Simulation summary

Within RPBE//r2SCAN+rVV10, the reaction Zr* + 4 F* + DME(g) → Zr vacancy + ZrF4(DME)(g) (DME = 1,2-dimethoxyethane) at a top Zr atom (originally bonded to 6 F) on β-ZrF4(100) (1.54 nm² cell) (remark: not checked against measurements) is found to have an overall reaction energy per removed atom of 0.20 eV.
an H at an O vacancy site in amorphous In Mg oxide with In and Mg in the atomic ratio 5:1 (site-averaged) was studied in DD-PBE0 (remark: a learned potential made the glass; not checked against measurements; only 6 of 12 sites gave a value; leaves out sites that trap nothing, so probably too deep for the whole film; some of its traps are shallow in r2SCAN, and may ionise in a larger cell), where its (+/−) CTL below the CBM equals -0.73 eV and its energy of the conduction band minimum relative to the (+1/-1) transition level, after any downhill hop at each charge equals -0.83 eV.
Within r2SCAN+rVV10, Sn substituting for Pb in clausthalite (PbSe) is found to have a Bader charge of the Sn atom in charge state 0 of 0.96 e.
The band of the antisymmetric Si-O stretch of OH bonded to Si (one mode per cell) at the reacting site before the step Si-O-H* + HfCl4 → Si-O-HfCl3* + HCl (earlier: SiCl4 binds at O-H and loses Cl as HCl, then H2O replaces the grafted group's Cl with OH, releasing HCl (three times)) on α-cristobalite SiO2(101) with 4.9 single silanols per nm² (1.6 nm² cell) was studied in rev-vdW-DF2 (remark: not checked against measurements), where its surface-normal component of the infrared intensity per cell equals 46 km/mol.
A defect pair of Ti substituting for Hf and N in an interstitial position in baddeleyite-type HfO2 (charge +3, atom: N with 3 O at 1.40 to 1.44 Å, 1 Ti at 2.29 Å and 2 Hf at 2.84 to 2.88 Å, part of the defect) was studied in r2SCAN ΔSCF (remark: such values missed their lab check), where its N 1s core-level binding energy shift relative to substitutional N on the O site in charge state -1 equals 9.63 eV, its initial-state contribution to the N 1s core-level shift relative to substitutional N on the O site in charge state -1 equals 9.03 eV and its core-hole screening contribution to the N 1s binding-energy shift with respect to substitutional N_O with charge -1 equals 0.60 eV.
monoclinic (P21/c) ZrO2 with V on 6.25% of the cation sites and N on 3.12% of the anion sites (stress-free, one quasi-random Zr30V2O62N2 cell) was studied in r2SCAN, where its tr(ε^S)/3 (static, relative) equals 21.0, its smallest principal static relative permittivity, strain-clamped equals 18.0, its intermediate principal value of the clamped static dielectric tensor equals 22.5 and its maximum principal value of the clamped static dielectric tensor (constant strain) equals 22.6.
Within r2SCAN+rVV10, the reaction H* + Br* → HBr(g) (recombinative desorption) at neighbouring atoms of two dimers in one row (Ge-H and Sn-Br) on H/Ge(001)-(2×1), H-covered everywhere but the reaction site (2.56 nm² surface cell) (remark: not checked against measurements) is found to have a net reaction energy to the desorbed, separated products of 2.36 eV, a reaction energy, final state = products on the surface before desorption of 2.14 eV and an energy cost of desorbing the gaseous product from the surface of 0.22 eV.
Within LC-ωPBE-D3(BJ)/SMD//B3LYP-D4, Si–N bond cleavage in the silicon nitride cluster model Si(NH2)F2-NHSiH3 by F⁻ with NH4⁺ in aqueous solution (3 additional explicit water molecules, 1 M preassociated etchant, associative pathway) (remark: this method missed its lab check) is found to have a ΔG_TS4 relative to the sum of the isolated reactants (H transfer, T = 25 °C) of -26.5 kJ/mol, a free energy ΔG of the fourth reaction intermediate referenced to infinitely separated reactants (adduct, 25 °C) of -45.9 kJ/mol, a ΔG(TS5, Si-N breaking) at 25 °C relative to separated reactants of -12.6 kJ/mol and a ΔG_PC relative to isolated reactants (T = 25 °C) of -57.1 kJ/mol.
the (11-20) face of 4H-SiC, initially bare, after uptake of 18.6 F per square nanometre (1.07 nm² surface cell) was studied in r2SCAN+rVV10 (remark: a rebuilt layer, which a real surface needn't reach; from a provisional projection), where its avg. ICOHP (Si–C back bonds, intact), before modification, surface Si binding 1 added F equals -7.50 eV and its ⟨ICOHP⟩ of intact Si–C backbonds, after modification, surface Si with 1 added F equals -7.26 eV.
Within r2SCAN+rVV10, HfO2 (polar orthorhombic, No. 29) doped with Ba and W on 3.12% and 3.12% of the cation sites respectively (fully relaxed, single Hf30BaWO64 SQS) (remark: not checked against measurements) is found to have a one third of the trace of the optical dielectric tensor of 4.80.
Pd ad-cluster of 5 atoms on Ir(111) (putative global minimum, unreacted with the surface) was studied in RPBE (remark: the same calculation in r2SCAN+rVV10 missed its lab check), where its energy per atom to break the cluster up completely into isolated adatoms on the surface equals 0.16 eV, its ΔE for detaching one adatom to infinite separation on the surface equals 0.28 eV, its binding energy per atom relative to free atoms (positive = bound) equals 3.10 eV and its energy required to break up into separate 3- and 2-atom clusters on the surface equals 0.38 eV.
C on Te's site beside a vacancy of Te in the same plane in free-standing monolayer 2H-MoTe2 was studied in r2SCAN+rVV10, where its ground-state charge for electron chemical potential at midgap equals 0.00 e.
Within HSE06-D3(BJ)//r2SCAN+rVV10, the ligand transfer Cl* + Sn(acac)2 → acac* + SnCl(acac), which hands acac to a top Zn atom (originally bonded to 4 Cl) on δ-ZnCl2 cut to expose its (100) plane (1.82 nm² surface cell) (remark: r2SCAN+rVV10 missed its lab check on barriers; a lower path may exist; no saddle was found) is found to have an activation barrier relative to the adsorbed state of 1.08 eV.
Sc-doped polar orthorhombic Hf0.5Zr0.5O2 (Pca2₁) with Sc on 12.5% of cation sites and charge-compensating vacancies on 3.12% of O sites (epitaxial constraint: polar phase (111), biaxial strain +2%, orientation of lowest energy for this phase, 1 SQS, Hf14Zr14Sc4O62) was studied in HSE06 on r2SCAN+rVV10 geometries (remark: not checked against measurements; the polar phase is strongly distorted; the best-oriented polar phase is strongly distorted), where its relative energy with respect to the ferroelectric Pca2_1 film equals 0.0 meV per formula unit.
a free-standing (-111) film of 6 cation layers cut from monoclinic (P21/c) ZrO2 (with 2 H2O taken up on each face, doped with 2 Gd for Zr and 1 O vacancy per 44 Å² cell, dopants in the outermost cation layer) was studied in r2SCAN on r2SCAN+rVV10 geometries (remark: not checked against measurements), where its doping reaction energy (reactant: bixbyite Gd2O3, by-product: monoclinic ZrO2) equals -0.204 eV per Gd.
the reaction C6H6* → cyclo[CCHCHCHCHCH]* + H* on Mo/Si-terminated tetragonal MoSi2(110) was studied in harmonic transition-state theory on RPBE//rev-vdW-DF2 (remark: the reactant is unbound in this method, so this means little), where its log10 of the forward rate constant in s⁻¹ at 200 °C equals 0.7, its log10 of the forward rate constant in s⁻¹ at 300 °C equals 2.6 and its log10 of the forward rate constant in s⁻¹ at 400 °C equals 3.9.
Within RPBE//rev-vdW-DF2, the reaction Ru(acac)2(CO)2* → Ru(CH3C(O)CHC(CH2)O)(acac)(CO)2* + H* on Ru(10-15) precovered with 4.1 CH3 per nm² (1.69 nm² cell, acac: acetylacetonate) (remark: any barrier to entering the layer is left out) is found to have a transition-state energy relative to the gas-phase reactant of 3.00 eV.
Within one-shot HSE06 on r2SCAN+rVV10 orbitals and geometries, the 6-cation-layer free-standing (100) slab of α-PbO2-structured TiO2 (Pbcn) (top and bottom surfaces each with 1 H2O added per 27 Å², Miller indices of the 4.5 × 5.5 × 4.9 Å cell) (remark: this method missed its lab check; sensitive to the arrangement of H; the k-mesh can miss a band edge) is found to have an ionisation potential from the bulk valence band maximum averaged over the two faces of 8.09 eV.
The etch step (*Ge)2(*SiH)Ge• + CCl4(g) → (*Ge)2(*SiH)GeCl + CCl3(g) (the dangling bond taking Cl from CCl4) on H-terminated Si0.5Ge0.5(100)-(2×1) with one H per dimer atom (1.22 nm² surface cell) was studied in RPBE//r2SCAN+rVV10 (remark: r2SCAN+rVV10 missed its lab check on barriers; one random arrangement of the alloy; semilocal DFT tends to lower or remove radicals' barriers), where its activation barrier relative to the adsorbed reactants equals 0.06 eV, its ΔE‡ measured from the separated reactants equals 0.15 eV, its ΔE‡_rev (adsorbed products → TS) equals 0.83 eV and its overall activation energy (maximum energy rise from any state to any later state, desorption included) equals 0.15 eV.
Within LAK on r2SCAN geometries, an O atom (bonded to 2 Ga; 3.14 Å from the defect) at an O vacancy holding one H (charge +1; as H on metal; the missing O was bonded to 1 In and 2 Zn; nearest metals Zn at 1.9 Å, Zn at 1.9 Å, In at 2.8 Å, Ga at 3.2 Å and Ga at 3.4 Å) in amorphous In-Ga-Zn-O (In:Ga:Zn = 1:1:2) (remark: such values missed their lab check; a learned potential made the glass; the sign means little, as η is near 1) is found to have a C_Q (e²qQ/h) of ¹⁷O of 4.31 MHz.
The band of the Si-H stretch of SiH2 bonded to N and O (the lower in wavenumber of 2 such; one mode per cell) at the reacting site before the step O-H* + O-SiH2(NEt2)* → (O)2SiH2* + HNEt2 (earlier: SiH2(NEt2)2 binds at O-H and loses NEt2 as HNEt2) on amorphous InGaZnO4 with a surface OH density of 6.9 nm⁻² (cell area 1.2 nm²) was studied in rev-vdW-DF2 (remark: such values missed their lab check in r2SCAN+rVV10; one small patch, and a learned potential made the glass), where its harmonic frequency ω equals 2067 cm⁻¹.
Within r2SCAN+rVV10, a shorted capacitor of polar (Pca21) Hf0.5Zr0.5O2 (001) on Ti-ended TiN(111) and under Nb-ended NbN(111) (8 cation planes thick, ordered alloy, rock-salt TiN and rock-salt NbN strained to fit the film, abrupt single-domain model, polarization counted from cubic fluorite) (remark: not checked against measurements; an electrode reconstructed) is found to have an energy per unit area for upward polarization relative to downward of -0.41 J m⁻² and a V_top for equally stable P↑ and P↓ states (first order) of 0.43 V.
the homogeneous gas reaction in which Rh(CH2CHCH2)3 and Zn(C2H5)2 swap ligands to yield Rh(CH2CHCH2)2(C2H5) and Zn(CH2CHCH2)(C2H5) was studied in transition-state theory with Eckart tunneling on ωB97M-V//ωB97X-D3(BJ) (remark: not checked against measurements; part of the path wasn't followed, so the barrier may be higher; a lower saddle may exist), where its decadic logarithm of the reaction rate constant in cm³ per molecule per second at 100 °C in the high-pressure limit equals -21.8, its decadic logarithm of the reaction rate constant in cm³ per molecule per second at 200 °C in the high-pressure limit equals -20.8, its decadic logarithm of the reaction rate constant in cm³ per molecule per second at 300 °C in the high-pressure limit equals -20.0 and its decadic logarithm of the reaction rate constant in cm³ per molecule per second at 400 °C in the high-pressure limit equals -19.5.
Within HSE06, an O vacancy with added F near the interface of amorphous ZrO2 on amorphous Al2O3 (1.8 Å into the amorphous ZrO2 from interface 1) (remark: one site in one model) is found to have a net magnetic moment (spin only) in charge state +1 of 0.00 μ_B, a shortest bond distance from the F atom, to a neighbouring Zr, charge state +1 of 2.129 Å and a net atomic charge on the F atom from IAO population analysis, charge state +1 of -0.54 e.
The recoil ejection of O from the surface of initially clean TiN(100) with 8.4 O atoms added per nm² (0.71 nm² slab at 0 K, outermost O with 2 bonds to substrate Ti, launched at 11.04 eV along the outward normal, single run) was studied in r2SCAN molecular dynamics, where its ΔE_pot(t = 4.76 fs) equals 1.31 eV, its ΔE_pot(t = 10.06 fs) equals 3.86 eV, its ΔE_pot(t = 15.3 fs) equals 5.66 eV, its ΔE_pot(t = 22.61 fs) equals 6.84 eV, its ΔE_pot(t = 31.05 fs) equals 7.72 eV and its ΔE_pot(t = 40.64 fs) equals 8.25 eV.
A C atom (bonded to 3 H and B, and to Si of the surface) of intact adsorbed BMe3 on clean (010)-oriented NiSi surface (Pnma convention, b shorter than a and c) (θ = 0.89 nm⁻²) was studied in r2SCAN ΔSCF on r2SCAN+rVV10 geometries (remark: its lab check passed, but had no case like this; the thin slab distorts; the surface is metastable, as it has a lower form), where its E_B(C 1s) (E_F = 0, calibrated to one experimental line) equals 284.39 eV.
Ir substituting for Ti in Ti2N (P4_2/mnm) (Δμ_i ≤ 0 and vacancy E_f ≥ 0 as the only bounds on the rich limits, no limits from other compounds) was studied in optB86b-vdW on r2SCAN geometries (remark: not checked against measurements), where its dissolution energy of Ir from bulk Ir (Ti-rich) equals 2.26 eV and its dissolution energy of Ir from bulk Ir (N-rich) equals 0.08 eV.
Within r2SCAN ΔSCF on r2SCAN+rVV10 geometries, an In atom (in C2H6In; bonded to 2 C, and to 2 Ge of the surface) of the adsorbed product of the step InMe3 → InMe2* + Me* on bare Ge(100), with buckled dimers (p(2×2)) (coverage 0.78 per nm²) (remark: not checked against measurements; the product may have lower forms) is found to have an indium 3d5/2 core-electron binding energy relative to that of In bonded to 3 C in an isolated In(CH₃)₃ molecule of -1.89 eV, an In 3d5/2 core-level shift, initial-state term, relative to In with 3 C neighbors in gaseous In(CH3)3 of 0.57 eV and a final-state part of the In 3d5/2 CLS vs. In bonded to 3 C in gas-phase trimethylindium of -2.46 eV.
Within r2SCAN, Ni substituting for Nb in NbC (Fm-3m) (Δμ_i ≤ 0 and vacancy E_f ≥ 0 as the only bounds on the rich limits, no limits from other compounds) (remark: not checked against measurements) is found to have a dissolution energy of Ni from bulk Ni (Nb-rich) of 2.59 eV and a dissolution energy of Ni from bulk Ni (C-rich) of 2.53 eV.
A Zn atom (bonded to 4 O at 1.96 to 2.09 Å) in a-GaZnO (Ga:Zn = 1:5) (melt-quench model no. 7, without defects) was studied in r2SCAN with semicore states (remark: such values missed their lab check; a learned potential made the glass), where its ⁶⁷Zn C_Q equals 19.5 MHz.
Within LDA, monoclinic (P21/c) HfO2 with La on 9.38% of the cation sites and V on 9.38% of the cation sites (stress-free, one quasi-random Hf26La3V3O64 cell) (remark: not checked against measurements; the polar phase is strongly distorted) is found to have a relative energy with respect to the ferroelectric Pca2_1 phase of 5.2 meV per formula unit.
Within r2SCAN+rVV10 in VASP, Ta(NMe2)5 adsorbed on fluorinated bixbyite In2O3(111), with 3.4 bridging F per nm² (coverage 0.56 per nm², intact) (remark: not checked against measurements; a bond of the surface opens) is found to have an adsorption energy (negative if bound) of -2.10 eV.